Computed values

Compound; Space group; lab value; Method; Remark; Calculated energy band gap [eV]
CrB-type tantalum monoboride; -; band gap 0 eV (a metal, no gap); r2SCAN meta-GGA; -; 0.00
CsS3; P-1; -; HSE06 hybrid DFT; -; 2.59
Na3AlP2; Ibam; -; HSE06 hybrid DFT; -; 2.19
hexagonal YGaO3; P63cm; -; r2SCAN+rVV10; -; 3.67
Ag3VO4; C2/c; -; HSE06 hybrid DFT; -; 2.05
strontium pyroantimonate; Imma; band gap 4.0 eV (weberite); HSEsol; -; 3.53
ZnInAsTe; R3m; -; G0W0 with spin-orbit coupling; -; 0.94
La4Cu3Bi8; P-4m2; -; r2SCAN meta-GGA; -; 0.00
Tb2ZrSe5; Pnma; -; HSE06 hybrid DFT; 4f levels left out; 1.54
Lu2MnTiO6; P21/c; -; r2SCAN+U; -; 2.14
Zn2In2O5; R3m; Zn2In2O5 (phase not stated): band gap 2.9 eV (3.6e+20 carriers per cm³); HSE06 hybrid DFT; -; 2.46
MgBi2; C2/m; -; r2SCAN+rVV10; -; 0.00
SrBiFeTiO6; R3; -; HSE06 hybrid DFT; -; 3.67
GaSbO3; Pcca; -; HSE06 hybrid DFT; -; 2.71
Cu2CdSnTe2Se2; Fmm2; -; HSE06 hybrid DFT; -; 0.53
Sr3Ga3N5; P-1; -; an optimally tuned hybrid with spin-orbit coupling; -; 2.73